Within ωB97M-V/SMD//B3LYP-D4 with no outer waters, the aqueous conversion of [Ti(SO4)(H2O)5]⁺ (octahedral, doublet, ligand bound by 1 sulfuryl O) to [Ti(SO4)(H2O)4]⁺ (octahedral, doublet, ligand bound by 2 sulfuryl O) (balanced by liquid water; ligand, in any protonation state: sulfate) (remark: not checked against measurements) is found to have a standard-state Gibbs free energy change (25 °C) of 11.4 kJ/mol.
The Mn-Ti complex formed by replacing two Al atoms with one Mn and one Ti in Al (Fm3̄m) (108-site supercell) was studied in PBEsol on rescaled r2SCAN geometries (remark: not checked against measurements; may not be converged with the k-mesh; only an order of magnitude, with no vibrational entropy), where its log₁₀ Keq for the pairing reaction X + Y ⇌ XY at 100 °C (dilute limit, concentrations normalized per host atom) equals 2.3 and its log₁₀ Keq for the pairing reaction X + Y ⇌ XY at 400 °C (dilute limit, concentrations normalized per host atom) equals 1.9.